Computed values

We ran r2SCAN+rVV10 on the (001) surface of Hg2CdTe3 in Cc (ending in Hg2Cd over 3 Te) and found that its WF is 5.42 eV.
We ran r2SCAN on a (10-11) slab of gamma2-Al8Mn5 in R3m, No. 160 (outermost layer Al, subsurface 2 Al) and found that its WF is 4.30 eV.
When a (101) slab of tetragonal PtMg2 in I4/mcm, No. 140 (outermost layer Mg, subsurface Pt) is calculated with r2SCAN, the WF is 3.89 eV.
We ran r2SCAN on the (110) surface of FeSi in Pm-3m (ending in FeSi over FeSi) and found that its WF is 4.97 eV.
We ran r2SCAN on a (110) slab of cubic CdCo3N in Pm-3m, No. 221 (outermost layer CoCdN, subsurface 2 Co) and found that its WF is 3.84 eV.
We ran r2SCAN on a (001) slab of tetragonal Ni2LaB2C in I4/mmm, No. 139 (outermost layer B, subsurface 2 Ni) and found that its WF is 5.23 eV.
We ran r2SCAN on a (101) slab of tetragonal InIr2Nb2Sb in I-42d, No. 122 (outermost layer NbSb, subsurface Ir) and found that its WF is 4.16 eV.
When a (350) slab of tetragonal Cu8BaP4 in I4/m, No. 87 (outermost layer BaCu2 (out of BaCu4), subsurface 2 P (out of Cu2P2), 2 Cu (out of Cu2P2), BaCu2 (out of BaCu4) and Cu2P2) is calculated with r2SCAN, the WF is 3.15 eV.
When the (0001) surface of La16Al13 in P-62m (ending in La3Al2 over 3 La) is calculated with r2SCAN, the WF is 3.05 eV.
When the (101) surface of Cu3Al in I4/mmm (ending in Cu over Cu and Al) is calculated with r2SCAN, the WF is 4.22 eV.
We ran r2SCAN on the (210) surface of Ta2Ge in Pnma (ending in Ge over Ta) and found that its WF is 4.46 eV.
When a (001) slab of orthorhombic Ge2Te2S in Cmc2_1, No. 36 (outermost layer Te, subsurface Ge) is calculated with r2SCAN+rVV10, the WF is 4.52 eV.
When a (001) slab of tetragonal Pd2Ti in I4/mmm, No. 139 (outermost layer Pd, subsurface Ti) is calculated with r2SCAN, the WF is 4.60 eV.
When a (111) slab of cubic Be13Sr in Fm-3c, No. 226 (outermost layer 3 Be, subsurface Sr) is calculated with r2SCAN, the WF is 3.50 eV.
We ran r2SCAN on a (10-11) slab of hexagonal ordered Hf0.75Zr0.25N in P6_3/mmc, No. 194 (outermost layer N (out of HfN2), subsurface Hf (out of HfN2), Zr (out of ZrN), N (out of ZrN), N, N (out of HfN2), Hf, Hf, HfN (out of HfN2), ZrN, Hf, N (out of ZrN) and N) and found that its WF is 2.85 eV.
When the (101) surface of Sr2Ir4InSb3 in P-4m2 (ending in half a plane of Sr over IrSb) is calculated with r2SCAN, the WF is 3.09 eV.